## Zn2Ba3P4 (C2/m)
r²SCAN+rVV10 results
Ba a-axis RMS displacement at 298 K: 0.098 Å
rms displacement of Ba along the b axis at 298 K: 0.099 Å
rms vibrational amplitude of barium in the c direction at 298 K: 0.102 Å
Zn a-axis RMS displacement at 298 K: 0.098 Å
rms displacement of Zn along the b axis at 298 K: 0.104 Å
rms vibrational amplitude of zinc in the c direction at 298 K: 0.103 Å

## Sr6YCrB6O18 (R-3), at 600 K
r²SCAN+U results
phonon thermal conductivity along the a axis: 1.3 W/mK
κ_lat (b axis): 1.3 W/mK
lattice thermal conductivity along the c axis: 1.5 W/mK

## Sc3RbF10 (Pmma), conduction electrons
r²SCAN + SOC results
thermopower S with 1e+18 carriers/cm³ at 300 K: -669 μV/K
thermopower S with 1e+19 carriers/cm³ at 300 K: -471 μV/K
thermopower S with 1e+20 carriers/cm³ at 300 K: -281 μV/K
thermopower S with 1e+21 carriers/cm³ at 300 K: -126 μV/K

## SrBi2O(BO3)2 (P63/m)
r²SCAN+rVV10 and r²SCAN results
electron Fröhlich parameter αe: 4.95
electron polaron binding energy Ep: 261 meV
polaron effective mass m*p (electron): 10 m_0
hole Fröhlich coupling constant: 3.43
binding energy of the hole polaron: 176 meV
m* (hole polaron): 2.8 m_0

## bulk Janus 2H-MoSeS, at 600 K
r²SCAN+rVV10 results
median vg of heat-carrying phonons along the κ_max direction: 2.7 km/s
median lifetime of heat-carrying phonons along the direction of highest thermal conductivity: 16 ps

## AlLi5S4 (P21/m)
DFT (r2SCAN) results
hull distance: 10 meV atom⁻¹
E_coh per atom: 3.82 eV atom⁻¹
calculated density: 1.89 g cm⁻³

## V2O2CN2 (P-3m1)
DFT (r2SCAN) results
square root of the per-axis mean-square displacement (MSD) of V at 298 K: 0.064 Å
square root of the per-axis mean-square displacement (MSD) of C at 298 K: 0.078 Å
square root of the per-axis mean-square displacement (MSD) of O at 298 K: 0.070 Å
square root of the per-axis mean-square displacement (MSD) of N at 298 K: 0.090 Å

## Zn2SnTe4 (P-42m), electrons
r²SCAN + SOC results
remark: The undoped crystal's own electrons and holes change the coefficient by 10 μV/K or more up to 10¹⁹ per cm³ at 300 K, up to 10¹⁹ at 600 K and up to 10²⁰ at 900 K, and the second set's often at heavier doping and lower temperature too. Those values hang on the gap, and on giving electrons and holes the same relaxation time. r2SCAN usually makes a gap too narrow. HSE06 gives these bands a gap of 0.19 eV
thermopower S with 1e+18 carriers/cm³ at 600 K: -67 μV/K
thermopower S with 1e+19 carriers/cm³ at 600 K: -102 μV/K
thermopower S with 1e+20 carriers/cm³ at 600 K: -98 μV/K

## BiNiSe (P213)
PBEsol + SOC results
temperature coefficient of resistivity at 300 K: 0.36 % per K
ρ(77 K): 7.8 micro-ohm cm
resistivity of a 8 nm nanowire along the most favorable of the three axes at 300 K: 81 micro-ohm cm
current-weighted MFP at 300 K: 5.8 nm
Drude momentum relaxation time at 300 K: 14 fs
electronic contribution to the thermal conductivity at 300 K (Wiedemann–Franz law): 16 W/mK

## GeVO4 (I41md), at 300 K
r²SCAN+U results
lattice thermal conductivity: 19 W/mK
isotopically pure lattice thermal conductivity: 19 W/mK
lattice thermal conductivity at a grain size of 100 nm: 11 W/mK
lattice thermal diffusivity (D_lat): 6.2 mm²/s
heat capacity at constant volume (Cv): 3.05 MJ/(m³ K)
anharmonic phonon line width in % of frequency (heat-capacity-weighted average): 1.5

## VMnCuO4 (Cmcm)
r²SCAN+U and HSE06 results
high-frequency dielectric constant: 5.20
ionic contribution to the dielectric constant: 11.0
n: 2.28
Δn: 0.287
sub-bandgap reflectance: 0.152
αe: 11.3 Å³ per formula unit

## Ni2P2Se3S3 (P1), at 300 K
r²SCAN+rVV10 results
50% quantile of the κL-weighted phonon frequency distribution: 41 cm-1
90% quantile of the κL-weighted phonon frequency distribution: 83 cm-1

## 2H delafossite GaCuO2
DFT (r2SCAN) results
hull distance: 0.0 meV atom⁻¹
E_coh per atom: 4.61 eV atom⁻¹
calculated density: 6.30 g cm⁻³
experimental value: GaCuO2 (R-3m): density 6.034 g/cm³ (X-ray)

## Ru2SbAs3 (Pm), conduction electrons
HSE06 + SOC results
thermopower S with 1e+18 carriers/cm³ at 600 K: -561 μV/K
thermopower S with 1e+19 carriers/cm³ at 600 K: -403 μV/K
thermopower S with 1e+20 carriers/cm³ at 600 K: -216 μV/K
thermopower S with 1e+21 carriers/cm³ at 600 K: -84 μV/K

## BeSnP2 (I-42d), at 600 K
DFT (r2SCAN) results
median MFP of heat-carrying phonons: 160 nm
median vg (heat carriers): 3.0 km/s
median lifetime of the phonons responsible for heat conduction: 56 ps

## AuCsSe3 (C2/c)
r²SCAN + SOC results
remark: The undoped crystal's own electrons and holes change the coefficient by 10 μV/K or more up to 10¹⁸ per cm³ at 900 K, and the second set's often at heavier doping and lower temperature too. Those values hang on the gap, and on giving electrons and holes the same relaxation time. r2SCAN usually makes a gap too narrow. HSE06 gives these bands a gap of 1.71 eV
intrinsic S(600 K) along the σ_max axis: -484 μV/K
intrinsic S(900 K) along the σ_max axis: -300 μV/K
intrinsic Seebeck coefficient along the second most conductive axis at 600 K: -394 μV/K
intrinsic Seebeck coefficient along the second most conductive axis at 900 K: -265 μV/K
600 K undoped thermopower along the axis of third-highest σ: 31 μV/K
900 K undoped thermopower along the axis of third-highest σ: -1 μV/K

## RbC2O2 (C2/m)
DFT (r2SCAN) results
remark: without LO-TO splitting
maximum zone-center phonon frequency (no LO-TO splitting): 1796 cm-1

## Ta2TiO6 (P42/mnm), at 300 K
r²SCAN+U results
median MFP of heat-carrying phonons: 27 nm
median vg (heat carriers): 2.8 km/s
median lifetime of the phonons responsible for heat conduction: 8.2 ps

## Sr4Ba3O7 (Immm), at 300 K
DFT (r2SCAN) results
size of cubic forces relative to harmonic forces in per cent for classical thermal motion: 17
percent of heat-carrying phonon scattering due to four-phonon processes: 16
100 × κC/(κP + κC): 21

## Gd3ONSe2 (C2/m), at 300 K
DFT (r2SCAN) results
frequency below which phonons contribute 50% of κL in 100 nm grains: 66 cm-1
frequency below which phonons contribute 90% of κL in 100 nm grains: 158 cm-1

## Al3Co3Si4 (Im-3m)
DFT (r2SCAN) results
free-carrier plasma frequency: 3.4 eV
root-mean-square Fermi velocity: 0.49 ×10⁶ m/s
density of states at the Fermi level for both spins: 0.24 per eV per atom
electron–phonon coupling constant λ: 0.31
electron–phonon transport coupling constant λtr: 0.33
phonon energy at 50% of the integrated transport EPC strength λtr: 25 meV

## cubic pyrochlore Ta2Ca2O7
DFT (r2SCAN) results
square root of the per-axis mean-square displacement (MSD) of Ca at 0 K: 0.054 Å
square root of the per-axis mean-square displacement (MSD) of Ta at 0 K: 0.028 Å
square root of the per-axis mean-square displacement (MSD) of O at 0 K: 0.056 Å

## AlCd2AgS4 (I-42m)
DFT (r2SCAN) results
maximum Pockels coefficient r_max: 3.11 pm/V
(n³r)_max: 38.4 pm/V
maximum electro-optic figure of merit n³r/ε (ε along the field): 4.49 pm/V

## CrCaB3O7 (Cmme)
r²SCAN+U results
phonon cutoff frequency: 1379 cm-1
highest LO phonon frequency at Γ: 1362 cm-1
mean vibrational frequency: 587 cm-1
first-moment Debye temperature: 1126 K
maximum phonon gap: 19 cm-1
energy of zero-point lattice vibrations: 109.2 meV atom⁻¹